Calculated properties

- Cr₂Si₂O₇ (space group C2/m, No. 12), Zn dopant on a Cr site (Zn_Cr), 1 in 6: PBEsol (remark: not the ground state) total magnetic moment per cell 14 Bohr magnetons, highest spin magnetic moment among all atomic sites 2.446 Bohr magnetons
- Al₃Co₃Si (space group R-3m, No. 166), Bi dopant on a Si site (Bi_Si), 1 in 4: v2-sregTM (remark: doubtful) total magnetic moment per cell 5.319 Bohr magnetons
- Mg2VI6 (space group P-1), Cl substituting for I (next to 3 Mg), 1 in 24: LDA total magnetic moment per cell 12 Bohr magnetons, highest spin magnetic moment among all atomic sites 2.789 Bohr magnetons
- ordered Cd₀.₄Zn₀.₆S (space group Cm, No. 8), Sb dopant on a S site (Sb_S) (next to 4 Zn), 1 in 15: HLE17 (remark: doubtful) total magnetic moment per cell 0.991 Bohr magnetons, highest spin magnetic moment among all atomic sites 0.288 Bohr magnetons